First-principles data

formula & symmetry & case & functional & remark & result \\
\hline
diamond cubic Si & Fd-3m & In on Si's site next to interstitial H, in its lowest form at each charge & HSE06 & - & formation energy change ΔE$_{form}$ of the defect in charge state 0 for a -1.5% hydrostatic change in cell volume 172 meV; formation energy change ΔE$_{form}$ of the defect in charge state 0 for a +1.5% hydrostatic change in cell volume -171 meV; strain-induced change in formation energy of the defect in charge state 0, most favourable orientation, (001) biaxial strain of -2% 248 meV; strain-induced shift in formation energy for the lowest-energy defect orientation, uniaxial stress along [110], -1% strain, q = 0 50 meV \\
4H-SiC & P6$_{3}$mc, no. 186 & O$_{\mathrm{i}}$–C$_{\mathrm{i}}$ pair, ground-state configuration in each charge state & HSE06 & not checked against measurements & ΔE$_{f}$ (q = +1, E$_{F}$ = E$_{VBM}$) at a hydrostatic volume change ΔV/V$_{0}$ = -1.5% 405 meV; ΔE$_{f}$ (q = +1, E$_{F}$ = E$_{VBM}$) at a hydrostatic volume change ΔV/V$_{0}$ = +1.5% -391 meV; change in defect formation energy at -2% biaxial strain in the (001) plane for charge state +1, with the Fermi level at the VBM 593 meV; change in defect formation energy at +2% biaxial strain in the (001) plane for charge state +1, with the Fermi level at the VBM -398 meV; formation enthalpy change of the defect in charge state +1 with uniaxial loading along [100] to -1% strain, preferred orientation, Fermi energy at the valence-band edge 70 meV; formation enthalpy change of the defect in charge state +1 with uniaxial loading along [100] to +1% strain, preferred orientation, Fermi energy at the valence-band edge -113 meV \\